oxygen adsorbed on Ni(111) after dosing 3 L O<sub>2</sub> at 300 K by kinetic Monte Carlo on BEEF-vdW (VASP) -> O adatom coverage 0.17 ML